First-principles data

formula & case & method & remark & result \\
\hline
C substituting for B in free-standing single-layer h-BN & - & r2SCAN+rVV10 & - & most stable charge with Fermi level in mid gap 0.00 e \\
the gas-phase dissociative ionization e⁻ + BMe3(NH3) → BMe2(NH3) + CH3⁺ + 2 e⁻ & - & r2SCAN-D4//ωB97X-D3(BJ) & not checked against measurements & thermochemical threshold energy at 0 K 13.90 eV \\
amorphous form of InGaZnO$_{4}$ & O atom (bonded to 1 In, 1 Ga and 2 Zn; to 1 In, 1 Ga and 1 Zn without the defect; 2.54 Å from the defect) at interstitial H (charge -1; as H on metal; nearest metals Zn at 1.6 Å, Ga at 1.7 Å, Zn at 3.0 Å, Zn at 3.2 Å and Ga at 3.3 Å) & LAK on r2SCAN geometries & such values missed their lab check; a learned potential made the glass; usually not the lowest form at this charge & quadrupole coupling C_Q of ¹⁷O 3.28 MHz \\
gas-phase dissociation Si(OMe)2(OiPr) → Si(OMe)(OiPr) + OCH3 & - & ωB97M-V//ωB97X-D3(BJ) & not checked against measurements & bond dissociation energy at 0 K 2.61 eV \\
CaF2-type nickel disilicide & aluminum incorporated on the nickel sublattice & RPBE & not checked against measurements & relaxation volume 13.2 Å³; slope of the formation energy with tensile biaxial strain in the (001) plane -66 meV/%; slope of the formation energy with tensile strain under uniaxial stress along [100] -19 meV/% \\
WCl$_{5}$(a) + Si(a) → WCl$_{4}$(a) + SiCl(a) on tetragonal WSi$_{2}$(112) (Si-terminated) & - & rev-vdW-DF2 & this method missed its lab check; a lower path, on which other bonds change too, may exist; a reactant or product has no intact minimum & activation barrier from the separately adsorbed reactants 1.00 eV \\
Dy-doped monoclinic Hf$_{0.5}$Zr$_{0.5}$O$_{2}$ (P21/c) with Dy on 12.5% of cation sites and charge-compensating vacancies on 3.12% of O sites & 0 GPa, Hf$_{14}$Zr$_{14}$Dy$_{4}$O$_{62}$ quasirandom supercell, single configuration & r2SCAN meta-GGA & not checked against measurements & energy relative to the polar Pca21 phase -28.4 meV per formula unit \\
aqueous conversion of [Ti(C6H4O2)2(H2O)2] (distorted octahedral, singlet, ligand bound by 4 phenolic O) to [Ti(C6H4O2)(C6H5O2)(OH)(H2O)] (octahedral, singlet, ligand bound by 3 phenolic O and 1 phenolic OH, protonated at coordinated phenolic O) & balanced by liquid water; ligand, in any protonation state: catecholate & ωB97M-V/SMD//B3LYP-D4 with no outer waters & not checked against measurements & standard Gibbs energy change at 25 °C -3.9 kJ/mol \\